Formula, Space group, System, Functional, Remark, Result
Hf3GeO, Cmcm, -1.2% uniaxial strain along [100], r2SCAN, -, atomic volume 16 Å^3/atom
GeMgTe2, P4/mmm, -, r2SCAN+rVV10, -, calculated E_g 0.0 eV
TiCo5, F-43m, -, r2SCAN, doubtful, net magnetic moment μ 1.2 μB/atom
GeP2O6F2, P-3, -, HSE06+BSE, -, E_B of the lowest-lying direct exciton 1.609 eV; energy of the first bright exciton 6.186 eV; index of refraction n at a wavelength of 589 nm accounting for electron-hole attraction 1.654
AlMo5, Cmmm, -, RPA@r2SCAN, -, formation energy per atom -0.1 eV/atom
Ru2As3Bi, Pm, -, r2SCAN, -, onset of the high-absorption region (α ≥ 10/μm) 1.026 eV; reflectivity R(λ = 589 nm) 47.35 %; refractive index n (λ = 589 nm) 4.940; extinction coefficient at 589 nm 1.501; refractive index n (λ = 193 nm) 1.157; extinction coefficient at 193 nm 2.632
AsAuC2Zr4, P-6m2, -, PET-OMat-S (machine-learned potential), without LO-TO splitting, highest-frequency Γ mode without LO–TO splitting 501 cm-1
BeBr2, Ibam, -, LDA (VWN), -, calculated E_g 4.9 eV